First-principles data

Crystal & Method & Remark & Result \\
\hline
amorphous Ti0.39Hf0.37Zr0.24O2 & r2SCAN with HSE06's shift & a learned potential made the glass & computed Tauc gap energy ET 4.34 eV; refractive index at a wavelength of 633 nm 2.214 \\
amorphous Ga0.29In0.29Si0.29Zn0.13O1.58 & r2SCAN with HSE06's shift & a learned potential made the glass & computed Tauc gap energy ET 3.30 eV; refractive index at a wavelength of 633 nm 1.826 \\
amorphous Ta58Nb33Zr9 oxide & r2SCAN with HSE06's shift & a learned potential made the glass & computed Tauc gap energy ET 4.35 eV; refractive index at a wavelength of 633 nm 2.168 \\
amorphous Sb–Se (50 at.% Sb and 50 at.% Se) & r2SCAN with HSE06's shift & a learned potential made the glass; this method failed a lab check: Tauc gap, between like materials & computed Tauc gap energy ET 0.908 eV \\
amorphous Si46Al30Y24 oxide & r2SCAN with HSE06's shift & a learned potential made the glass & computed Tauc gap energy ET 6.40 eV; refractive index at a wavelength of 633 nm 1.649 \\
amorphous Ti84Pb8W8 oxide & r2SCAN with HSE06's shift & a learned potential made the glass & computed Tauc gap energy ET 3.86 eV; refractive index at a wavelength of 633 nm 2.422 \\
amorphous Zr0.5Nb0.33Bi0.17O2.08 & r2SCAN with HSE06's shift & a learned potential made the glass & computed Tauc gap energy ET 4.04 eV; refractive index at a wavelength of 633 nm 2.250 \\
amorphous B0.39Zn0.3Si0.26P0.05O1.53 & r2SCAN with HSE06's shift & a learned potential made the glass & computed Tauc gap energy ET 5.11 eV; refractive index at a wavelength of 633 nm 1.584 \\
amorphous Ge0.12Sb0.28Se0.6 & r2SCAN with HSE06's shift & a learned potential made the glass; this method failed a lab check: Tauc gap, between like materials & computed Tauc gap energy ET 1.42 eV \\
amorphous Ga0.2Ge0.35Sb0.15Te0.3 & r2SCAN with HSE06's shift & a learned potential made the glass; this method failed a lab check: Tauc gap, between like materials & computed Tauc gap energy ET 0.459 eV \\
amorphous Hf0.78La0.12Lu0.1O1.89 & r2SCAN with HSE06's shift & a learned potential made the glass & computed Tauc gap energy ET 5.53 eV; refractive index at a wavelength of 633 nm 2.051 \\
amorphous Ge0.2Sb0.14Se0.66 & r2SCAN with HSE06's shift & a learned potential made the glass; this method failed a lab check: Tauc gap, between like materials & computed Tauc gap energy ET 1.68 eV \\
amorphous Zn0.35Si0.3W0.2Sn0.15O1.85 & r2SCAN with HSE06's shift & a learned potential made the glass & computed Tauc gap energy ET 4.28 eV; refractive index at a wavelength of 633 nm 1.798 \\
amorphous Sb0.52Te0.09S0.39 & r2SCAN with HSE06's shift & a learned potential made the glass; this method failed a lab check: Tauc gap, between like materials & computed Tauc gap energy ET 0.691 eV \\
amorphous ZrOxNy (O:N = 85:15) & r2SCAN with HSE06's shift & a learned potential made the glass & computed Tauc gap energy ET 3.65 eV; refractive index at a wavelength of 633 nm 2.330 \\
amorphous Sb40Ge20Si10S30 & r2SCAN with HSE06's shift & a learned potential made the glass; this method failed a lab check: Tauc gap, between like materials & computed Tauc gap energy ET 0.548 eV \\
amorphous Ge0.27Te0.23S0.5 & r2SCAN with HSE06's shift & a learned potential made the glass; this method failed a lab check: Tauc gap, between like materials & computed Tauc gap energy ET 1.32 eV \\
amorphous Ta0.88Ti0.12O2.44 & r2SCAN with HSE06's shift & a learned potential made the glass & computed Tauc gap energy ET 4.44 eV; refractive index at a wavelength of 633 nm 2.167 \\
amorphous Si0.54Y0.4B0.06O1.77 & r2SCAN with HSE06's shift & a learned potential made the glass & computed Tauc gap energy ET 6.46 eV; refractive index at a wavelength of 633 nm 1.710 \\
amorphous Sn0.06Ge0.5Sb0.13S0.31 & r2SCAN with HSE06's shift & a learned potential made the glass; this method failed a lab check: Tauc gap, between like materials & computed Tauc gap energy ET 0.418 eV \\
amorphous Zr0.5Ti0.3Nb0.2O2.1 & r2SCAN with HSE06's shift & a learned potential made the glass & computed Tauc gap energy ET 4.27 eV; refractive index at a wavelength of 633 nm 2.293 \\
amorphous Ge28Te52S20 & r2SCAN with HSE06's shift & a learned potential made the glass; this method failed a lab check: Tauc gap, between like materials & computed Tauc gap energy ET 0.653 eV \\
amorphous Si0.52K0.3B0.1P0.08O1.54 & r2SCAN with HSE06's shift & a learned potential made the glass & computed Tauc gap energy ET 6.58 eV; refractive index at a wavelength of 633 nm 1.478 \\
amorphous Ge0.09Te0.82Se0.09 & r2SCAN with HSE06's shift & a learned potential made the glass; this method failed a lab check: Tauc gap, between like materials & computed Tauc gap energy ET 0.676 eV \\